DFT results

* CsBe4P3 in P4/mmm: PBEsol lowest optical phonon at the zone centre (negative if imaginary) 73.71 cm⁻¹
* Ga3AlPAs3 in R3m, at 6 GPa: r2SCAN lowest optical phonon at the zone centre (negative if imaginary) 51.70 cm⁻¹
* CrIrS in Cmcm: vdW-DF2 lowest optical phonon at the zone centre (negative if imaginary) 87.93 cm⁻¹
* YAgCu in I4mm: PBEsol lowest optical phonon at the zone centre (negative if imaginary) 118.7 cm⁻¹, resistivity from phonons at 300 K (in the basal plane) 12.02 μΩ cm, resistivity from phonons at 300 K (along c) 15.91 μΩ cm, electron-phonon coupling constant λ 0.237, electrons' mean free path at 300 K 11.61 nm
* Hf₂TiSe₆ in P3̄m1, fixed Hf₂TiS₆ cell: r2SCAN+D3(BJ) lowest optical phonon at the zone centre (negative if imaginary) 30.48 cm⁻¹
* Al₃P₂As in I4̄m2: PET-OMAD-S+D3(BJ) (machine-learned potential) lowest optical phonon at the zone centre (negative if imaginary) 93.32 cm⁻¹
* KBa2SbO5 in Immm: SevenNet-l3i5 (machine-learned potential) lowest optical phonon at the zone centre (negative if imaginary) 34.43 cm⁻¹
* Ba₂AsI in R3m: PBEsol lowest optical phonon at the zone centre (negative if imaginary) 51.78 cm⁻¹
* GeS₂ in P3₁21, ε_biax = +1.5% in the (0001) plane: r2SCAN lowest optical phonon at the zone centre (negative if imaginary) 48.56 cm⁻¹
* spinel MgTi₂O₄, +3% equibiaxial strain in (110), other strain components zero: PBEsol lowest optical phonon at the zone centre (negative if imaginary) 178.1 cm⁻¹
* NbRh₂Cu in P4/mmm: HSE06 lowest optical phonon at the zone centre (negative if imaginary) 119.2 cm⁻¹
* SrPtNi in Imma: HSE06 lowest optical phonon at the zone centre (negative if imaginary) 83.13 cm⁻¹
* NaSbSe₂ in R3̄m: HSE06 lowest optical phonon at the zone centre (negative if imaginary) 32.14 cm⁻¹
* B1 BaO, ε_biax = +1% in the (110) plane: PBEsol lowest optical phonon at the zone centre (negative if imaginary) 59.45 cm⁻¹
* MoPd4 in R-3m, -0.75% biaxial strain in the (0001) plane: SevenNet-0 (machine-learned potential) lowest optical phonon at the zone centre (negative if imaginary) 47.67 cm⁻¹
* VPdS₂ in P6̄m2: HSE06 lowest optical phonon at the zone centre (negative if imaginary) 112.3 cm⁻¹
* Ca₂LaTaO₆ in R3̄, ε_biax = +1.6% in the (0001) plane: r2SCAN lowest optical phonon at the zone centre (negative if imaginary) 118.0 cm⁻¹, mean electronic relative permittivity 4.057, long-wavelength refractive index (mean over directions) 2.014, birefringence (extraordinary less ordinary index) -0.020
* CaSn₂Se₃ in Immm, +2.25% [001]/[010] shear strain: PET-OMat-S+D3(BJ) (machine-learned potential) lowest optical phonon at the zone centre (negative if imaginary) 44.51 cm⁻¹
* beta-cristobalite SiO₂ in I4̄2d: HSE06 lowest optical phonon at the zone centre (negative if imaginary) 124.5 cm⁻¹
* SnSi3 in P-6m2, -0.5% uniaxial strain along [0001]: PBEsol lowest optical phonon at the zone centre (negative if imaginary) 45.93 cm⁻¹, mean lattice thermal conductivity at 300 K 31.66 W/(m K), lattice thermal conductivity across the c axis at 300 K 38.17 W/(m K), lattice thermal conductivity along the c axis at 300 K 18.64 W/(m K), mean lattice thermal conductivity at 300 K with a single isotope of each element 34.33 W/(m K)
* Hg₅S₃Te₂ in I4̄m2: PET-MAD-S 1.6 (machine-learned potential) lowest optical phonon at the zone centre (negative if imaginary) 15.59 cm⁻¹
* CaAuAl₄Ge₂ in R3̄m: PBEsol lowest optical phonon at the zone centre (negative if imaginary) 64.64 cm⁻¹
* Si₃C₂ in Cm, ε_biax = +1.6% in the (001) plane: PBEsol lowest optical phonon at the zone centre (negative if imaginary) 154.6 cm⁻¹
* AlGaNP in P1, +1.5% uniaxial strain parallel to [100]: PBEsol lowest optical phonon at the zone centre (negative if imaginary) 106.0 cm⁻¹